Calculated properties

We ran HSE06-D3//r2SCAN+rVV10 on acetylacetone (enol) adsorbed on α-cristobalite SiO2(101) with 4.9 NH2 per nm² (coverage 0.61 per nm², intact) (remark: not checked against measurements; the surface is metastable, as it has a lower form) and found that its adsorption energy, defined as E(adsorbate/surface) − E(surface) − E(free adsorbate) is -0.68 eV. We ran rev-vdW-DF2 on adsorption of CO2 on Ta-terminated θ-TaN(0001) (bare) (1.12 intact molecules per nm²) (remark: the same calculation in r2SCAN+rVV10 missed its lab check; the surface is metastable, as it has a lower form; at best metastable, as a reacted form is lower in r2SCAN+rVV10) and found that its adsorption energy, defined as E(adsorbate/surface) − E(surface) − E(free adsorbate) is -2.14 eV. We ran r2SCAN+rVV10//rev-vdW-DF2 on molybdenum acetylacetonate Mo(acac)3 on molybdenum (110) precovered with aluminum at 14.3 atoms/nm² (1.75 nm² cell, acac: acetylacetonate) (remark: the same calculation in rev-vdW-DF2 missed its lab check on clean surfaces) and found that its energy of adsorption (negative = exothermic) is -0.64 eV. When Zr(NMe2)4 adsorbed on a free monolayer of WSe2 (0.66 intact molecules per nm²) is calculated with rev-vdW-DF2//r2SCAN+rVV10 (remark: not checked against measurements), the adsorption energy, defined as E(adsorbate/surface) − E(surface) − E(free adsorbate) is -0.66 eV. We ran ωB97M-V//r2SCAN+rVV10 on HBr at the mono-H-terminated Ge(110) surface, one H per topmost Ge (0.74 intact molecules per nm²) (remark: not checked against measurements) and found that its adsorption energy, defined as E(adsorbate/surface) − E(surface) − E(free adsorbate) is -0.14 eV. We ran rev-vdW-DF2 on TiF4 adsorbed on Al-terminated γ-TiAl(110) precovered with 17.5 F per nm² (1.37 nm² cell) (remark: this method missed its lab check on clean surfaces; the surface itself rearranges; the layer rearranges into a lower form than its reference; an adsorbed state may be short-lived; the layer has a lower arrangement that the search missed; the search may have missed a lower arrangement of the layer; may include a further rebuilding of the surface) and found that its energy of adsorption (negative = exothermic) is -0.30 eV. We ran r2SCAN+rVV10//rev-vdW-DF2 on HI on the hfac-covered Ru(0001) surface (1.3 hfac nm⁻²) (1.59 nm² cell, hfac: hexafluoroacetylacetonate) (remark: the same calculation in rev-vdW-DF2 missed its lab check on clean surfaces) and found that its energy of adsorption (negative = exothermic) is -1.16 eV. We ran r2SCAN+rVV10//rev-vdW-DF2 on Si2H6 at Si-terminated WSi2(112) (tetragonal polymorph) precovered by 4.8 CH3 per nm² (lateral cell area: 1.24 nm²) (remark: the same calculation in rev-vdW-DF2 missed its lab check on clean surfaces) and found that its energy of adsorption (negative = exothermic) is -0.26 eV and its change in E_ads with respect to the pristine surface (positive = less strongly bound) is 0.12 eV. When Al(N(CH3)2)2I/Al-terminated D0₂₃-ZrAl3(110) is calculated with rev-vdW-DF2 (remark: this method missed its lab check; some starts fell apart, so it may be short-lived), the energy of adsorption (negative = exothermic) is -3.10 eV and the formation energy with Al(s), CH4(g), NH3(g), HI(g) and H2(g) as reference species is -0.80 eV. When Ni(dmap)2 adsorbed on Ni/Si-terminated NiSi(111) precovered with 2.6 H per nm² (1.54 nm² cell, dmap: 1-dimethylamino-2-propoxide) is calculated with r2SCAN+rVV10//rev-vdW-DF2 (remark: the same calculation in rev-vdW-DF2 missed its lab check on clean surfaces), the energy of adsorption (negative = exothermic) is -4.28 eV. We ran RPBE//rev-vdW-DF2 on Rh(hfac)(CO)2 adsorbed on Rh(111) precovered with 5.7 NH per nm² (1.57 nm² cell, hfac: hexafluoroacetylacetonate) (remark: the same calculation in rev-vdW-DF2 missed its lab check on clean surfaces) and found that its energy of adsorption (negative = exothermic) is -0.45 eV and its change in E_ads with respect to the pristine surface (positive = less strongly bound) is -0.04 eV. We ran RPBE-D3//r2SCAN+rVV10 on clean GaAs(110) with adsorbed NF3 (0.74 intact molecules per nm²) (remark: the same calculation in r2SCAN+rVV10 missed its lab check; at best metastable, as a reacted form is lower in r2SCAN+rVV10) and found that its adsorption energy, defined as E(adsorbate/surface) − E(surface) − E(free adsorbate) is -0.06 eV. We ran RPBE-D3//r2SCAN+rVV10 on CO on an isolated monolayer of MoSe2 (0.66 intact molecules per nm²) (remark: not checked against measurements) and found that its adsorption energy, defined as E(adsorbate/surface) − E(surface) − E(free adsorbate) is -0.14 eV. We ran HSE06-D3//r2SCAN+rVV10 on MeOH adsorbed on bare α-Al2O3(1-102) (coverage 0.82 per nm², intact) and found that its adsorption energy, defined as E(adsorbate/surface) − E(surface) − E(free adsorbate) is -1.73 eV. We ran RPBE//rev-vdW-DF2 on ScCp2Cl adsorbed on Al/Sc-terminated Al3Sc(111) precovered with 5.4 C2H5 per nm² (lateral cell area: 2.03 nm²) (remark: the same calculation in rev-vdW-DF2 missed its lab check on clean surfaces) and found that its energy of adsorption (negative = exothermic) is 0.48 eV. When adsorbed cyclic CH2CH2CH2CH2CH2CH2 on the Ti5Si3(0001) surface exposing both Si and Ti is calculated with optB88-vdW//rev-vdW-DF2 (remark: the same calculation in rev-vdW-DF2 missed its lab check; the program warned about an electronic state), the energy of adsorption (negative = exothermic) is -0.78 eV and the formation energy relative to CH4(g) and H2(g) is 3.05 eV. We ran optB88-vdW//rev-vdW-DF2 on Co/Si-terminated CoSi2(110) with adsorbed SiCl2F2 (remark: the same calculation in rev-vdW-DF2 missed its lab check) and found that its energy of adsorption (negative = exothermic) is -0.44 eV and its formation energy relative to HF(g), SiH4(g), HCl(g) and H2(g) is -4.73 eV. We ran optB88-vdW//rev-vdW-DF2 on Al(CH3)2Cl adsorbed on Al-terminated NiAl(100) (remark: the same calculation in rev-vdW-DF2 missed its lab check) and found that its energy of adsorption (negative = exothermic) is -2.01 eV and its ΔEf [Al(s), CH4(g), HCl(g), H2(g) reference] is -2.08 eV. When CoCl2 adsorbed on (110)-oriented, Al/Co-terminated CoAl after prior adsorption of 6.6 Cl atoms per nm² (lateral cell area: 0.91 nm²) is calculated with optB88-vdW//rev-vdW-DF2 (remark: the same calculation in rev-vdW-DF2 missed its lab check on clean surfaces), the energy of adsorption (negative = exothermic) is -2.01 eV. We ran optB88-vdW//rev-vdW-DF2 on Ta(CH3)3Cl2 on the C2H5-modified Al3Ta(110) slab (aluminum termination, initial C2H5 surface density 5.0 per nm²) (lateral cell area: 1.4 nm²) (remark: the same calculation in rev-vdW-DF2 missed its lab check on clean surfaces) and found that its energy of adsorption (negative = exothermic) is -0.60 eV. When adsorbed H2 on Al-terminated RuAl(100) carrying 20.5 pre-adsorbed H per nm² (lateral cell area: 1.07 nm²) is calculated with RPBE//rev-vdW-DF2 (remark: the same calculation in rev-vdW-DF2 missed its lab check on clean surfaces), the energy of adsorption (negative = exothermic) is -0.15 eV and the change in E_ads with respect to the pristine surface (positive = less strongly bound) is -0.15 eV. When RuCp2 adsorbed on bare diamond(100), with symmetric dimers (2×1) (0.99 intact molecules per nm²) is calculated with RPBE-D3//r2SCAN+rVV10 (remark: the same calculation in r2SCAN+rVV10 missed its lab check; partly dissociated, with a bond stretched by over 18%; at best metastable, as a reacted form is lower in r2SCAN+rVV10), the adsorption energy, defined as E(adsorbate/surface) − E(surface) − E(free adsorbate) is -4.04 eV. We ran optB88-vdW//rev-vdW-DF2 on AlI3 on Al/Rh-terminated RhAl(110) with 3.0 preadsorbed PF3 per nm² (lateral cell area: 1.01 nm²) (remark: the same calculation in rev-vdW-DF2 missed its lab check on clean surfaces; a bond is so stretched that an adsorbate may be little more than its pieces; an adsorbed state may be short-lived; it may split as it lands) and found that its energy of adsorption (negative = exothermic) is -2.58 eV and its change in E_ads with respect to the pristine surface (positive = less strongly bound) is 0.40 eV. We ran r2SCAN+rVV10//rev-vdW-DF2 on SiCl4 on Co/Si-terminated CoSi(100) with 3.4 preadsorbed CO per nm² (lateral cell area: 1.17 nm²) (remark: the same calculation in rev-vdW-DF2 missed its lab check on clean surfaces; the slab's lower magnetic state isn't used) and found that its energy of adsorption (negative = exothermic) is -0.94 eV and its change in E_ads with respect to the pristine surface (positive = less strongly bound) is -0.20 eV. We ran optB88-vdW//rev-vdW-DF2 on SiH2Cl2 on the N(CH3)2-modified TaSi2(10-12) slab (silicon termination, initial N(CH3)2 surface density 3.9 per nm²) (lateral cell area: 1.53 nm²) (remark: the same calculation in rev-vdW-DF2 missed its lab check on clean surfaces; an adsorbed state may be short-lived; it may split as it lands) and found that its energy of adsorption (negative = exothermic) is -0.48 eV. When acetic acid adsorbed on β-Si3N4(0001) with 6.0 Cl and 6.0 NH per nm² (0.67 intact molecules per nm²) is calculated with RPBE-D3//r2SCAN+rVV10 (remark: not checked against measurements), the adsorption energy, defined as E(adsorbate/surface) − E(surface) − E(free adsorbate) is -0.25 eV. We ran rev-vdW-DF2 on TiCl4 adsorbed on Si-terminated C54-TiSi2(111) precovered with 8.8 CH3 per nm² (1.36 nm² cell) (remark: this method missed its lab check on clean surfaces; the surface itself rearranges; an adsorbed state may be short-lived; may include a further rebuilding of the surface) and found that its energy of adsorption (negative = exothermic) is -0.52 eV. We ran r2SCAN+rVV10 on MeOH adsorbed on bare tetragonal W2N(001), of the β-Mo2N type (coverage 0.68 per nm², intact) (remark: this method missed its lab check; the surface is metastable, as it has a lower form) and found that its adsorption energy, defined as E(adsorbate/surface) − E(surface) − E(free adsorbate) is -1.25 eV. When GeH4 adsorbed on fluorinated rutile SnO2(110), with 4.7 terminal F and 4.7 bridging F per nm² (coverage 0.78 per nm², intact) is calculated with r2SCAN+rVV10 (remark: not checked against measurements; depends on the slab's thickness; at best metastable, as a reacted form is lower in r2SCAN+rVV10), the adsorption energy, defined as E(adsorbate/surface) − E(surface) − E(free adsorbate) is -0.22 eV. When SiH3CH3 adsorbed on Si-terminated Mo3Si(110) precovered with 3.7 N(CH3)2 per nm² (1.35 nm² cell) is calculated with RPBE//rev-vdW-DF2 (remark: the same calculation in rev-vdW-DF2 missed its lab check on clean surfaces; the layer rearranges into a higher form than its reference, and a lower one may exist; the search may have missed a lower arrangement of the layer), the energy of adsorption (negative = exothermic) is -0.37 eV and the change in E_ads with respect to the pristine surface (positive = less strongly bound) is 0.38 eV. We ran optB88-vdW//rev-vdW-DF2 on AlCl2F adsorbed on (110)-oriented, Al/Ir-terminated IrAl after prior adsorption of 11.7 F atoms per nm² (lateral cell area: 1.02 nm²) (remark: the same calculation in rev-vdW-DF2 missed its lab check on clean surfaces; the surface itself rearranges; an adsorbed state may be short-lived; the layer has a lower arrangement that the search missed; may include a further rebuilding of the surface) and found that its energy of adsorption (negative = exothermic) is -1.73 eV. We ran r2SCAN+rVV10//rev-vdW-DF2 on Cu(hfac)(cod) adsorbed on Al-terminated θ-CuAl2(001) precovered with 1.6 hfac per nm² (1.83 nm² cell, cod: 1,5-cyclooctadiene, hfac: hexafluoroacetylacetonate) (remark: the same calculation in rev-vdW-DF2 missed its lab check on clean surfaces; the surface itself rearranges; the layer rearranges into a higher form than its reference, and a lower one may exist; an adsorbed state may be short-lived; it may split as it lands) and found that its energy of adsorption (negative = exothermic) is -2.91 eV.